When Si(100)-(2×1), with one Cl on each dimer atom (1.18 nm² cell) is calculated with HSE06//r2SCAN+rVV10, the Ev of the slab relative to E_vac is -6.52 eV and the LUMO level of the slab relative to vacuum is -4.80 eV.